Computed values

rev-vdW-DF2//r2SCAN+rVV10 run on Si(100)-(2×1), with one F on each dimer atom, etch step (*Si)2(*SiF)GeF + HF(g) → (*Si)(*SiF)GeF2 + *SiH (HF breaking the Ge-Si back bond; Ge in place of the reacting Si atom), 1.18 nm² cell (remark: not checked against measurements) finished: adsorption energy E_ads prior to reaction, with negative values for exothermic adsorption = -0.50 eV, energy change from the separated reactants to the product = 0.11 eV